K-doped polar orthorhombic Hf0.5Zr0.5O2 (Pca2₁) with K on 6.25% of cation sites and charge-compensating vacancies on 4.69% of O sites, stress-free, one quasi-random Hf15Zr15K2O61 cell; r2SCAN+rVV10 (remark: a more distorted form of the stress-free polar phase is lower); effective CN of K 6.3; mean interatomic distance from K to its bonded neighbors 2.601 Å; effective CN of Hf 6.6; mean interatomic distance from Hf to its bonded neighbors 2.125 Å; effective CN of Zr 6.3; mean interatomic distance from Zr to its bonded neighbors 2.131 Å